Calculated properties

compound  space group  method  shear modulus [GPa]  Young's modulus [GPa]
Tl2Cu2SnS4  Ibam  r2SCAN+rVV10  15  40
ScNi4Zn  F-43m  DFT (r2SCAN)  75  197
AuGeTe  P213  r2SCAN+rVV10  30  80
Hf4Co2Cd5  P2/m  DFT (r2SCAN)  43  111